Simulation summary

| Crystal | System | Theory | Remark | EB(C 1s) (adsorbate-free surface E_vac = 0, calibrated to one experimental line) [eV] |
|---|---|---|---|---|
| bare monoclinic HfO2(-111) | C atom (bonded to 3 H and N; one of 5 alike) of intact adsorbed ZrCp(NMe2)3, coverage 0.76 per nm² | r²SCAN ΔSCF on r²SCAN+rVV10 geometries | its lab check passed, but had no case like this | 290.42 |